crystal & space group & system & method & remark & surface formation energy [J/m2] \\
\hline
KZn2Ga2 & P4/nmm & (100) surface, 4.4 Å film & LDA & - & 0.7 \\
AuAl & Pnma & (001) surface, 12.5 Å film & LDA & doubtful: it includes the strain energy of another functional's geometry & 1.4 \\